1. Pb2SSe (P4/mmm), -2% uniaxial strain along [001]: PBEsol lattice constant a 4.257 Å, lattice constant c 5.884 Å, density 8.183 g/cm³, mean distance to the nearest neighbour 2.942 Å, shortest distance from S to its first shell of neighbours 2.942 Å, longest distance from S to its first shell of neighbours 3.010 Å
2. tetragonal Li4CaN2 (I41/amd): PBEsol lattice constant a 3.738 Å, lattice constant c 25.31 Å, density 1.800 g/cm³, mean distance to the nearest neighbour 2.017 Å, shortest distance from Li to its first shell of neighbours 1.870 Å, longest distance from Li to its first shell of neighbours 2.161 Å
3. orthorhombic Cu5AuSn2 (Amm2), -0.5% equibiaxial strain in (010): PBEsol lattice constant a 4.260 Å, lattice constant b 5.729 Å, lattice constant c 9.637 Å, density 10.62 g/cm³, mean distance to the nearest neighbour 2.626 Å, shortest distance from Cu to its first shell of neighbours 2.570 Å
4. tetragonal Fe5Co6Pt2Ni (P4mm), under uniaxial strain of -1.5% in the [110] direction: PBEsol lattice constant a 2.779 Å, lattice constant c 20.75 Å, density 11.21 g/cm³, mean distance to the nearest neighbour 2.411 Å, shortest distance from Co to its first shell of neighbours 2.361 Å, longest distance from Co to its first shell of neighbours 2.817 Å